With RPBE on r2SCAN geometries, we obtain for Sc solute in Ni2Al3 (space group P-3m1) (chemical potentials bounded by the elemental phases or spontaneous vacancy formation, competing compounds not considered) (remark: the same calculation in r2SCAN missed its lab check; may not be converged with the cell's size; this route is in doubt) an equilibrium Ea for Ni-vacancy-assisted diffusion from the ground-state site, Ni-rich of 6.17 eV and an Al-rich equilibrium activation enthalpy of diffusion via V_Ni, with its most stable site as the zero of energy of 2.21 eV.